Formula	Case	Method	Remark	Segregation energy from a substitutional site in bulk TiSi2 (negative if bound) (most stable site) [eV]
C54 TiSi$_{2}$ with P substituted on Ti sites at the (011) twin boundary	areal solute density 1/1.13 nm⁻², indices referred to a cell with a < b < c	r²SCAN	not checked against measurements	-0.84